The (0001) surface of V3Zn3Al (space group P63/m) (4.3 Å film) was studied in DFT-r2SCAN, where its calculated energy band gap equals 0.00 eV.